First-principles data

PBEsol predicts that SrTiO₃ [#160] has a highest Γ-point phonon frequency of the simulation cell of 831.2 cm⁻¹.
MACE-MPA-0 (machine-learned potential) predicts that CdHg₃Te₄ [#215] has a highest Γ-point phonon frequency of the simulation cell of 125.0 cm⁻¹ and a CdTe–HgTe mixing energy (F-43m endmembers as reference) of 1.410 meV/atom.